When InSiO3 in P-31m, #162 is calculated with GW (G0W0@r²SCAN), the calculated bandgap energy is 4.11 eV. When Fe2PdAl2B2 in Cmmm is calculated with DFT (PBEsol), the calculated bandgap energy is 0.00 eV. When Co2Pd2Fe in I4mm is calculated with HISS, the calculated bandgap energy is 0.00 eV. We ran r2SCAN meta-GGA on Al2TiN3 in Cmmm, #65 and found that its calculated bandgap energy is 0.00 eV. We ran HSE06+D3(BJ) on TiZr2Se3Te2S in Cm and found that its calculated bandgap energy is 0.00 eV. When lanthanum orthotantalate (LaTaO4) in I4_1/a, #88 (external pressure of 10 GPa) is calculated with r2SCAN meta-GGA, the calculated bandgap energy is 5.09 eV. We ran r²SCAN50 on ZrSnO4 in Pmm2, #25 and found that its calculated bandgap energy is 7.46 eV. We ran HSE06 hybrid DFT on TiVO3 in R3c, #161 (remark: not the ground state) and found that its calculated bandgap energy is 0.62 eV. We ran r²SCAN+D3(BJ) on Cu2ZnCdGa2S6 in P1, #1 (+1.2% (001) biaxial strain) and found that its calculated bandgap energy is 0.83 eV. When In4AlP4As in R3m, #160 (+2% (11-20) biaxial strain) is calculated with HSE06 hybrid DFT, the calculated bandgap energy is 0.99 eV. We ran HSE06 hybrid DFT on alpha-cadmium diphosphide (external pressure of 3 GPa) and found that its calculated bandgap energy is 2.13 eV. In experiments on CdP2 (phase not stated) at ambient pressure, the band gap is 2.02 eV. When Th4N2As2SO in C222, #21 is calculated with LAK, the calculated bandgap energy is 0.88 eV. We ran HSE06+D3(BJ) on WSeTe in P-6m2, #187 and found that its calculated bandgap energy is 0.90 eV. We ran PBEsol+D3(BJ) on CsRbH2 in P4/mmm, #123 (-1.2% (110) biaxial strain) and found that its calculated bandgap energy is 2.52 eV. When spinel ZnGa2O4 in Fd-3m is calculated with M08-HX, the calculated bandgap energy is 8.00 eV. When Pd3Al in Pm-3m, #221 is calculated with N12-SX, the calculated bandgap energy is 0.00 eV. When Zn2Sn4Se5Te in P3m1, #156 is calculated with HSE06 hybrid DFT, the calculated bandgap energy is 0.00 eV. We ran HSE06 hybrid DFT on TaCoNi in Cmcm, #63 and found that its calculated bandgap energy is 0.00 eV. When neptunium (Np) in P4/nmm, #129 (+1.2% (001) biaxial strain) is calculated with SOGGA11, the calculated bandgap energy is 0.00 eV. In the lab, unstrained Np (β, P4/nmm) shows a band gap of 0 eV (metallic, no gap). When Ge3PO4F3 in P1 is calculated with HSE06 hybrid DFT, the calculated bandgap energy is 5.42 eV. We ran r2SCAN meta-GGA on HgCd6S3Se4 in R3m and found that its calculated bandgap energy is 0.00 eV. When La3TiO4Cl5 in Pnma (-2% biaxial strain in the (100) plane) is calculated with DD-r²SCANH+SOC, the calculated bandgap energy is 5.96 eV. We ran HSE06 hybrid DFT on cubic potassium metaniobate (external pressure of 16 GPa) and found that its calculated bandgap energy is 3.04 eV. We ran GFN1-xTB (tight binding) on 36H-SiC in P3m1 (+0.5% biaxial strain in the (0001) plane) and found that its calculated bandgap energy is 2.18 eV. Measurements on unstrained SiC (2H, P63mc) find a band gap of 3.33 eV (indirect, exciton gap).